With r2SCAN, we obtain for the (11-20) surface plane of Ni1 O6 Pt1 Sr2 (space group R-3) (11.1 Å film) a mean distance to the nearest neighbour of 1.999 Å, a distance between the film's outermost nuclei of 10.75 Å and a shortest distance between two atoms of 1.743 Å.
Calculations on the (0001) surface plane of Hf1 Pd3 (space group R-3m) (11.5 Å film) with r2SCAN yield a mean distance to the nearest neighbour of 2.726 Å, a distance between the film's outermost nuclei of 9.220 Å and a shortest distance between two atoms of 2.701 Å.
With r2SCAN, we obtain for the (110) surface of Ti3TaIn2 (space group P4/mmm) (7.0 Å film) a mean distance to the nearest neighbour of 2.807 Å, a distance between the film's outermost nuclei of 4.910 Å and a shortest distance between two atoms of 2.686 Å.
With r2SCAN, we obtain for the (11-20) surface plane of Ga4 N1 P3 (space group P3m1) (3.7 Å film) a mean distance to the nearest neighbour of 2.120 Å, a distance between the film's outermost nuclei of 2.504 Å and a shortest distance between two atoms of 1.853 Å.